First-principles data

crystal	symmetry	case	functional	remark	mean electron effective mass [m_e]
Li4Al2GaBSe8	No. 5	-	DFT (LDA)	-	0.37
C3NH5Br	No. 2	2D slab, 2 layers	r2SCAN+rVV10	doubtful	2.73
Cs2Hg2Br2I3Cl	No. 6	-	DFT-PBEsol	-	0.56
ZrRuIrAl	No. 216	-	DFT (r2SCAN)	doubtful: the gap is so narrow that the bands may be inverted	0.11
Mg4Pb4Te3SSe4	No. 1	-	hybrid DFT (HSE06)	doubtful	0.25
BaSnO2	Pmmn	-	DFT (r2SCAN)	doubtful	0.95
RbZnAuTe2	No. 67	-	DFT-PBEsol	doubtful	0.28
rhombohedral Bi2Te3	-	2D slab, 1 layer	rev-vdW-DF2	-	0.09
SnGe5Se12	C2	-	DFT-PBEsol	-	1.00
ZrTeSe4	No. 10	-	rev-vdW-DF2	doubtful	0.19
Li2SiS3	No. 36	-	TASK	-	0.72
Hf2Ni2AlSb	No. 122	-	DFT-PBEsol	-	0.51
LaLuO3	No. 12	-	DFT (r2SCAN)	-	1.27
InGaAl2O6	No. 15	-	DFT-PBEsol	-	0.31
Ga2Te2S3	C2/m	-	DFT (LDA)	-	0.27
InGaS2Se	No. 36	-	rVV10	-	0.13